First-principles data

sulvanite (Cu3VS4), temperature: 300
functional: Boltzmann equation in r2SCAN
mean lattice thermal conductivity at 300 K by the Boltzmann equation in r2SCAN: 8.72 W/(m K)
lattice thermal conductivity in its worst direction at 300 K by the Boltzmann equation in r2SCAN: 8.72 W/(m K)
ratio of the best direction's lattice thermal conductivity to the worst's at 300 K by the Boltzmann equation in r2SCAN: 1.00
mean width of the phonons, as a share of their frequency, at 300 K by the Boltzmann equation in r2SCAN: 1.75 %

β-Ge3N4 (P63/m), temperature: 300
functional: Boltzmann equation in r2SCAN
mean lattice thermal conductivity at 300 K by the Boltzmann equation in r2SCAN: 59.12 W/(m K)
lattice thermal conductivity in r2SCAN at 300 K in the worst direction: 37.03 W/(m K)
ratio of the lattice thermal conductivity in r2SCAN at 300 K in the best direction to that in the worst: 2.8
mean width of the phonons, as a share of their frequency, in r2SCAN at 300 K: 0.2 %
share of the lattice thermal conductivity that is tunnelling between modes at 300 K by the Boltzmann equation in r2SCAN: 0.32 %

Rb2PtC2 (P4122), temperature: 300
functional: Boltzmann equation in r2SCAN
mean lattice thermal conductivity at 300 K by the Boltzmann equation in r2SCAN: 4.37 W/(m K)
lattice thermal conductivity in its worst direction at 300 K by the Boltzmann equation in r2SCAN: 0.74 W/(m K)
ratio of the best direction's lattice thermal conductivity to the worst's at 300 K by the Boltzmann equation in r2SCAN: 8.35
mean width of the phonons, as a share of their frequency, in r2SCAN at 300 K: 2.8 %

Pt3SnO8 (P2/m), temperature: 300
functional: Boltzmann equation in r2SCAN
mean lattice thermal conductivity at 300 K by the Boltzmann equation in r2SCAN: 51.71 W/(m K)
lattice thermal conductivity in r2SCAN at 300 K in the worst direction: 12.49 W/(m K)
ratio of the lattice thermal conductivity in r2SCAN at 300 K in the best direction to that in the worst: 8.4
mean width of the phonons, as a share of their frequency, in r2SCAN at 300 K: 0.4 %
share of the lattice thermal conductivity that is tunnelling between modes at 300 K by the Boltzmann equation in r2SCAN: 0.36 %

Na2LaAg(BO3)2 (P21/c), temperature: 300
functional: Boltzmann equation in r2SCAN
mean lattice thermal conductivity at 300 K by the Boltzmann equation in r2SCAN: 1.02 W/(m K)
lattice thermal conductivity in its worst direction at 300 K by the Boltzmann equation in r2SCAN: 0.86 W/(m K)
ratio of the best direction's lattice thermal conductivity to the worst's at 300 K by the Boltzmann equation in r2SCAN: 1.29
mean width of the phonons, as a share of their frequency, in r2SCAN at 300 K: 5.0 %
share of the lattice thermal conductivity that is tunnelling between modes in r2SCAN at 300 K: 42 %

CuCdMnPtO6 (Pmmm), temperature: 300
functional: Boltzmann equation in r2SCAN+rVV10
remark: without scattering by electrons or spins
mean lattice thermal conductivity at 300 K by the Boltzmann equation in r2SCAN: 14.97 W/(m K)
lattice thermal conductivity in r2SCAN with dispersion forces at 300 K in the worst direction: 10.19 W/(m K)
ratio of the lattice thermal conductivity in r2SCAN with dispersion forces at 300 K in the best direction to that in the worst: 2.1

Al3CrO6 (aluminum chromium oxide) (R3), temperature: 300, grain: 20
functional: Boltzmann equation in r2SCAN
remark: without scattering by spins
mean lattice thermal conductivity at 300 K by the Boltzmann equation in r2SCAN: 28.43 W/(m K)
lattice thermal conductivity in its worst direction at 300 K by the Boltzmann equation in r2SCAN: 27.92 W/(m K)
ratio of the best direction's lattice thermal conductivity to the worst's at 300 K by the Boltzmann equation in r2SCAN: 1.05
mean lattice thermal conductivity in r2SCAN at 300 K in grains of 20 nm: 8.7 W/(m K)

LiAlSe2 (lithium aluminum selenide) (P-4m2), temperature: 300, grain: 20
functional: Boltzmann equation in r2SCAN+rVV10
mean lattice thermal conductivity at 300 K by the Boltzmann equation in r2SCAN: 21.77 W/(m K)
lattice thermal conductivity in its worst direction at 300 K by the Boltzmann equation in r2SCAN: 9.37 W/(m K)
ratio of the best direction's lattice thermal conductivity to the worst's at 300 K by the Boltzmann equation in r2SCAN: 2.99
mean width of the phonons, as a share of their frequency, at 300 K by the Boltzmann equation in r2SCAN: 0.60 %
share of the lattice thermal conductivity that is tunnelling between modes at 300 K by the Boltzmann equation in r2SCAN: 0.00 %
mean lattice thermal conductivity in r2SCAN with dispersion forces at 300 K in grains of 20 nm: 5.2 W/(m K)

BiO2 (bismuth oxide) (C2/c), temperature: 300, grain: 50
functional: Boltzmann equation in r2SCAN+rVV10
mean lattice thermal conductivity at 300 K by the Boltzmann equation in r2SCAN: 4.88 W/(m K)
lattice thermal conductivity in its worst direction at 300 K by the Boltzmann equation in r2SCAN: 3.93 W/(m K)
ratio of the best direction's lattice thermal conductivity to the worst's at 300 K by the Boltzmann equation in r2SCAN: 1.63
mean width of the phonons, as a share of their frequency, at 300 K by the Boltzmann equation in r2SCAN: 2.04 %
share of the lattice thermal conductivity that is tunnelling between modes at 300 K by the Boltzmann equation in r2SCAN: 5.62 %
mean lattice thermal conductivity in r2SCAN with dispersion forces at 300 K in grains of 50 nm: 3 W/(m K)

ordered Ga0.75Al1.25O3 (R3), temperature: 300
functional: Boltzmann equation in r2SCAN
mean lattice thermal conductivity at 300 K by the Boltzmann equation in r2SCAN: 15.54 W/(m K)
lattice thermal conductivity in r2SCAN at 300 K in the worst direction: 14.4 W/(m K)
ratio of the best direction's lattice thermal conductivity to the worst's at 300 K by the Boltzmann equation in r2SCAN: 1.24
mean width of the phonons, as a share of their frequency, at 300 K by the Boltzmann equation in r2SCAN: 1.14 %
share of the lattice thermal conductivity that is tunnelling between modes at 300 K by the Boltzmann equation in r2SCAN: 4.61 %

Cu2HfSe3 (copper hafnium selenide) (C2/m), temperature: 300
functional: Boltzmann equation in r2SCAN
mean lattice thermal conductivity at 300 K by the Boltzmann equation in r2SCAN: 1.34 W/(m K)
lattice thermal conductivity in its worst direction at 300 K by the Boltzmann equation in r2SCAN: 0.81 W/(m K)
ratio of the best direction's lattice thermal conductivity to the worst's at 300 K by the Boltzmann equation in r2SCAN: 2.14
mean width of the phonons, as a share of their frequency, at 300 K by the Boltzmann equation in r2SCAN: 5.54 %
share of the lattice thermal conductivity that is tunnelling between modes at 300 K by the Boltzmann equation in r2SCAN: 11.11 %

ordered TlIn0.5Ga0.5Te2 (P4/nbm), temperature: 300
functional: Boltzmann equation in r2SCAN+rVV10
mean lattice thermal conductivity at 300 K by the Boltzmann equation in r2SCAN: 0.41 W/(m K)
lattice thermal conductivity in its worst direction at 300 K by the Boltzmann equation in r2SCAN: 0.24 W/(m K)
ratio of the best direction's lattice thermal conductivity to the worst's at 300 K by the Boltzmann equation in r2SCAN: 3.11
mean width of the phonons, as a share of their frequency, at 300 K by the Boltzmann equation in r2SCAN: 6.62 %
share of the lattice thermal conductivity that is tunnelling between modes at 300 K by the Boltzmann equation in r2SCAN: 19.70 %

Pt3HfO8 (P2/m), temperature: 300
functional: Boltzmann equation in r2SCAN
mean lattice thermal conductivity at 300 K by the Boltzmann equation in r2SCAN: 45.41 W/(m K)
lattice thermal conductivity in r2SCAN at 300 K in the worst direction: 12.62 W/(m K)
ratio of the lattice thermal conductivity in r2SCAN at 300 K in the best direction to that in the worst: 7
mean width of the phonons, as a share of their frequency, in r2SCAN at 300 K: 0.5 %
share of the lattice thermal conductivity that is tunnelling between modes at 300 K by the Boltzmann equation in r2SCAN: 0.37 %

cubic spinel Zn2GeO4 (Fd-3m), temperature: 300
functional: Boltzmann equation in r2SCAN
mean lattice thermal conductivity at 300 K by the Boltzmann equation in r2SCAN: 11.00 W/(m K)
lattice thermal conductivity in r2SCAN at 300 K in the worst direction: 11.0 W/(m K)
ratio of the best direction's lattice thermal conductivity to the worst's at 300 K by the Boltzmann equation in r2SCAN: 1.00
mean width of the phonons, as a share of their frequency, at 300 K by the Boltzmann equation in r2SCAN: 2.53 %
share of the lattice thermal conductivity that is tunnelling between modes at 300 K by the Boltzmann equation in r2SCAN: 4.97 %

Hf4Zr6Rh9AuSn2Bi8 (P-4), temperature: 300
functional: Boltzmann equation in r2SCAN
mean lattice thermal conductivity at 300 K by the Boltzmann equation in r2SCAN: 6.08 W/(m K)
lattice thermal conductivity in its worst direction at 300 K by the Boltzmann equation in r2SCAN: 5.88 W/(m K)
ratio of the best direction's lattice thermal conductivity to the worst's at 300 K by the Boltzmann equation in r2SCAN: 1.10
mean width of the phonons, as a share of their frequency, at 300 K by the Boltzmann equation in r2SCAN: 0.62 %

SnTe (tin telluride) (P63mc), temperature: 300
functional: Boltzmann equation in r2SCAN
mean lattice thermal conductivity at 300 K by the Boltzmann equation in r2SCAN: 1.00 W/(m K)
mean width of the phonons, as a share of their frequency, at 300 K by the Boltzmann equation in r2SCAN: 2.99 %
share of the lattice thermal conductivity that is tunnelling between modes at 300 K by the Boltzmann equation in r2SCAN: 17.37 %
measured: SnTe (Fm-3m): thermal conductivity 9.1 W/(m K) (300 K)